1. Ca2WO5 (space group P21/c): r²SCAN static dielectric constant ε_0 23.4
2. Cs₂Ag₂ZrTe₄ (cesium silver zirconium telluride) (space group No. 21): r²SCAN static dielectric constant ε_0 8.5